When B/Y co-doped rocksalt AlN with 12.5% B and 12.5% Y on the cation sites (fully relaxed Al36B6Y6N48 supercell, one special quasi-random structure) is calculated with HSE06 on r2SCAN+rVV10 geometries (remark: the same calculation in r2SCAN+rVV10 missed its lab check), the energy relative to the wurtzite-type (B4) structure is 303.6 meV per formula unit. When Al0.75Sc0.25N:In (8.33 cat%), layered hexagonal structure with the layers fixed flat (fully relaxed Al32Sc12In4N48 supercell, one special quasi-random structure) is calculated with LDA (remark: not checked against measurements), the energy relative to the wurtzite-type (B4) structure is 107.1 meV per formula unit. We ran LDA on zinc blende Al0.83Sc0.17N with Lu on 12.5% of the cation sites (stress-free, one quasi-random Al34Sc8Lu6N48 cell) (remark: not checked against measurements) and found that its energy relative to the wurtzite-type (B4) structure is 98.5 meV per formula unit. When the zinc-blende phase of Al0.75Sc0.25N in which zinc substitutes for 4.17% of the cations and oxygen for 4.17% of the anions (fully relaxed Al34Sc12Zn2N46O2 supercell, one special quasi-random structure) is calculated with PBEsol (remark: not checked against measurements), the energy relative to the wurtzite-type (B4) structure is 88.9 meV per formula unit. We ran r2SCAN+rVV10 on zinc blende AlN with Cr on 4.17% of the cation sites (stress-free, one quasi-random Al46Cr2N48 cell) (remark: not checked against measurements) and found that its energy relative to the wurtzite-type (B4) structure is 49.2 meV per formula unit. We ran LDA on GaN:Sc (41.7 cat%), layered hexagonal structure with the layers fixed flat (fully relaxed Ga28Sc20N48 supercell, one special quasi-random structure) (remark: not checked against measurements) and found that its energy relative to the wurtzite-type (B4) structure is 114.3 meV per formula unit. When AlN:La (8.33 cat%), layered hexagonal structure with the layers fixed flat (fully relaxed Al44La4N48 supercell, one special quasi-random structure) is calculated with PBEsol (remark: not checked against measurements), the energy relative to the wurtzite-type (B4) structure is 227.5 meV per formula unit. We ran PBEsol on planar-constrained hexagonal h-AlN with 4.17% of the cations replaced by Mg and 4.17% by Zr (fully relaxed Al44Mg2Zr2N48 supercell, one special quasi-random structure) (remark: not checked against measurements) and found that its energy relative to the wurtzite-type (B4) structure is 148.9 meV per formula unit. When layered hexagonal (held flat) GaN with Ca on 25% of the cation sites and Ti on 25% of the cation sites (stress-free, one quasi-random Ga24Ca12Ti12N48 cell) is calculated with r2SCAN+rVV10 (remark: not checked against measurements), the energy relative to the wurtzite-type (B4) structure is 190.7 meV per formula unit. When vacancy-compensated Zn-doped zinc-blende AlN (6.25% of cation sites substituted, 2.08% of N sites vacant) (fully relaxed Al45Zn3N47 supercell, one special quasi-random structure) is calculated with r2SCAN (remark: not checked against measurements), the energy relative to the wurtzite-type (B4) structure is 28.7 meV per formula unit. We ran r2SCAN on planar-constrained hexagonal h-AlN with 4.17% of the cations replaced by Mg and 2.08% by V (fully relaxed Al45Mg2VN48 supercell, one special quasi-random structure) (remark: not checked against measurements) and found that its energy relative to the wurtzite-type (B4) structure is 195.3 meV per formula unit. We ran HSE06 on r2SCAN+rVV10 geometries on Al0.67Sc0.33N:Ca,O (rock salt, Ca cation fraction 4.17%, O anion fraction 4.17%) (fully relaxed Al30Sc16Ca2N46O2 supercell, one special quasi-random structure) (remark: the same calculation in r2SCAN+rVV10 missed its lab check) and found that its energy relative to the wurtzite-type (B4) structure is 144.2 meV per formula unit. We ran r2SCAN+rVV10 on zincblende ZnO with 4.17% Cd cation substitution (fully relaxed Zn46Cd2O48 supercell, one special quasi-random structure) (remark: not checked against measurements) and found that its energy relative to the wurtzite-type (B4) structure is 17.6 meV per formula unit. When zinc blende GaN with Zn on 16.7% of the cation sites and Nb on 8.33% of the cation sites (stress-free, one quasi-random Ga36Zn8Nb4N48 cell) is calculated with LDA (remark: not checked against measurements), the energy relative to the wurtzite-type (B4) structure is 56.2 meV per formula unit. When planar-constrained hexagonal h-AlN with 8.33% of the cations replaced by Ca and 8.33% by Ti (fully relaxed Al40Ca4Ti4N48 supercell, one special quasi-random structure) is calculated with r2SCAN (remark: not checked against measurements), the energy relative to the wurtzite-type (B4) structure is 190.5 meV per formula unit. When sphalerite-type GaN with Sr and Sn occupying 8.33% and 8.33% of the cation sublattice, respectively (fully relaxed Ga40Sr4Sn4N48 supercell, one special quasi-random structure) is calculated with PBEsol (remark: not checked against measurements), the energy relative to the wurtzite-type (B4) structure is 14.6 meV per formula unit. We ran r2SCAN+rVV10 on AlN:Ga (16.7 cat%), layered hexagonal structure with the layers fixed flat (fully relaxed Al40Ga8N48 supercell, one special quasi-random structure) (remark: not checked against measurements) and found that its energy relative to the wurtzite-type (B4) structure is 289.1 meV per formula unit. We ran r2SCAN on Sc-alloyed AlN in the layered hexagonal phase (layers held flat, 50% Sc on cation sites, ordered in full columns along c) (fully relaxed Al24Sc24N48 supercell) (remark: not checked against measurements) and found that its energy relative to the wurtzite-type (B4) structure is 50.1 meV per formula unit. We ran LDA on h-BN-like GaN with 18.8% Si and 6.25% compensating vacancies on the cation sublattice, constrained to be planar (fully relaxed Ga36Si9N48 supercell, one special quasi-random structure) (remark: not checked against measurements) and found that its energy relative to the wurtzite-type (B4) structure is 410.4 meV per formula unit. We ran LDA on zincblende GaN with 41.7% Sc cation substitution (fully relaxed Ga28Sc20N48 supercell, one special quasi-random structure) (remark: not checked against measurements) and found that its energy relative to the wurtzite-type (B4) structure is 91.0 meV per formula unit. We ran r2SCAN+rVV10 on vacancy-compensated Zn-doped zinc-blende GaN (18.8% of cation sites substituted, 6.25% of N sites vacant) (fully relaxed Ga39Zn9N45 supercell, one special quasi-random structure) (remark: not checked against measurements) and found that its energy relative to the wurtzite-type (B4) structure is 31.6 meV per formula unit. When Al0.75Sc0.25N:Ga (50 cat%), layered hexagonal structure with the layers fixed flat (fully relaxed Ga24Sc12Al12N48 supercell, one special quasi-random structure) is calculated with HSE06 on r2SCAN+rVV10 geometries (remark: not checked against measurements), the energy relative to the wurtzite-type (B4) structure is 240.1 meV per formula unit. We ran HSE06 on r2SCAN+rVV10 geometries on (Zn, O)-codoped GaN in the layered hexagonal structure (buckling fixed at zero, 2.08% cation and 2.08% anion substitution, respectively) (fully relaxed Ga47ZnN47O supercell, one special quasi-random structure) (remark: not checked against measurements) and found that its energy relative to the wurtzite-type (B4) structure is 476.6 meV per formula unit. When zincblende Al0.67Sc0.33N with 8.33% B cation substitution (fully relaxed Al28Sc16B4N48 supercell, one special quasi-random structure) is calculated with r2SCAN (remark: not checked against measurements), the energy relative to the wurtzite-type (B4) structure is 118.5 meV per formula unit.